| formula | symmetry | experimental value | method | remark | result |
|---|---|---|---|---|---|
| SrGa2As2 | P63/mmc | SrGa2As2 (monoclinic, P2/m): density = 5.175 g/cm³ (200 K, X-ray density) | r²SCAN | - | energy above the ground-state hull 13 meV atom⁻¹; E_coh 3.42 eV/atom; mass density 5.13 g/cm3 |
| Ag5SbSe4 | Cmc21 | - | r²SCAN | - | energy spacing of the two uppermost valence bands 0.11 eV |
| SrPt2In | Pmma | - | r²SCAN | - | density of states at the Fermi level with spin-orbit coupling 0.48 per eV per atom |
| Nd2Ru2O7 | Fd-3m | - | r²SCAN | - | bulk modulus 201 GPa |
| Y2Zr8O19 | P-4m2 | - | r²SCAN | - | mass density 5.89 g/cm3 |
| Tl3LaSm2S6 | C2/m | - | r2SCAN+rVV10 shifted to the HSE06 gap | 4f levels left out | computed absorption onset relative to the band gap 0.86 eV; photon energy hν at the 10 per micron onset of direct absorption 3.85 eV; absorption coefficient at 589 nm from direct transitions 0.00 per μm; theoretical maximum power conversion efficiency of a 0.5 μm thick solar cell from direct absorption 2.2 % |
| La3Ni4Ge2 | C2/m | - | r²SCAN | - | spectral reflectance R(λ) at 450 nm 48 %; spectral reflectance R(λ) at 550 nm 55 %; spectral reflectance R(λ) at 633 nm 59 %; spectral reflectance R(λ) at 650 nm 60 % |
| zircon-type YVO4 | - | - | r²SCAN | - | energy spacing of the two uppermost valence bands 0.08 eV |
| Pd6Ag2Au | Fmmm | - | r²SCAN | - | CIELAB lightness L* 83; a* 0.00; b* coordinate in CIELAB colour space 6; C* 6 |
| Na15Sn4 | I-43d | - | r²SCAN | - | spectral reflectance R(λ) at 450 nm 46 %; spectral reflectance R(λ) at 550 nm 52 %; spectral reflectance R(λ) at 633 nm 49 %; spectral reflectance R(λ) at 650 nm 49 % |
| Ba6Ag5Sn | Immm | - | r²SCAN | - | avg. Im ε_inter for λ from 800 to 2500 nm 23 |
| Zr2Ta3Ru | P63/mmc | - | r²SCAN | - | N(EF) 0.49 per eV per atom |
| Ti5WIn2 | I4/mmm | - | r²SCAN | - | shortest Ti–Ti bond length 2.76 Å; Ti–W nearest-neighbor distance 2.76 Å; Ti–In nearest-neighbor distance 2.93 Å |
| Hf3Zr4 | P63/m | - | r²SCAN | - | ε2 at 3 eV excluding the intraband (Drude) term 18; ε2 at 5 eV excluding the intraband (Drude) term 7.4 |
| Am2O2S | P-3m1 | - | r²SCAN | - | local magnetic moment on Am 5.44 Bohr magnetons; local magnetic moment on O -0.07 Bohr magnetons; local magnetic moment on S -0.09 Bohr magnetons |
| LaCu5Ag | Pnma | - | r²SCAN | - | 5d orbital population per La atom (occupied states) 2.6; normalized first moment of the occupied La 5d projected density of states about EF -2.67 eV; 4f orbital population per La atom (occupied states) 0.2; normalized first moment of the occupied La 4f projected density of states about EF -2.25 eV; 3d orbital population per Cu atom (occupied states) 9.8; normalized first moment of the occupied Cu 3d projected density of states about EF -2.99 eV |